[r²SCAN] Hf2Co3Ga4 (Fmmm): ⟨V_Bader⟩(Hf) = 14.3 Å³, ⟨V_Bader⟩(Co) = 13.0 Å³, ⟨V_Bader⟩(Ga) = 15.7 Å³
[r²SCAN] Ti5VS10 (P-1): ⟨V_Bader⟩(Ti) = 8.9 Å³, ⟨V_Bader⟩(V) = 10.3 Å³, ⟨V_Bader⟩(S) = 24.1 Å³
[r²SCAN] V12IrGe3 (Pmmm): ⟨V_Bader⟩(V) = 11.3 Å³, ⟨V_Bader⟩(Ir) = 22.1 Å³, ⟨V_Bader⟩(Ge) = 18.3 Å³
[r²SCAN+rVV10] C4H4N6O7 (P-1): ⟨V_Bader⟩(C) = 6.8 Å³, ⟨V_Bader⟩(H) = 5.8 Å³, ⟨V_Bader⟩(O) = 15.6 Å³, ⟨V_Bader⟩(N) = 10.0 Å³
[r²SCAN+rVV10] RbMgNpTe3 (Cmcm): ⟨V_Bader⟩(Rb) = 30.1 Å³, ⟨V_Bader⟩(Mg) = 7.2 Å³, ⟨V_Bader⟩(Np) = 23.9 Å³, ⟨V_Bader⟩(Te) = 53.0 Å³
[r²SCAN] Hf3NiRhPdAl3 (P-6): ⟨V_Bader⟩(Hf) = 14.0 Å³, ⟨V_Bader⟩(Ni) = 24.4 Å³, ⟨V_Bader⟩(Rh) = 25.4 Å³, ⟨V_Bader⟩(Pd) = 25.2 Å³, ⟨V_Bader⟩(Al) = 10.5 Å³
[r²SCAN+U+rVV10] Li4MoBr6F (F-43m): ⟨V_Bader⟩(Li) = 3.7 Å³, ⟨V_Bader⟩(Mo) = 15.2 Å³, ⟨V_Bader⟩(Br) = 39.4 Å³, ⟨V_Bader⟩(F) = 20.3 Å³
[r²SCAN+rVV10] C12H8FeN10 (C2/m): ⟨V_Bader⟩(Fe) = 7.6 Å³, ⟨V_Bader⟩(C) = 10.1 Å³, ⟨V_Bader⟩(N) = 15.4 Å³, ⟨V_Bader⟩(H) = 5.9 Å³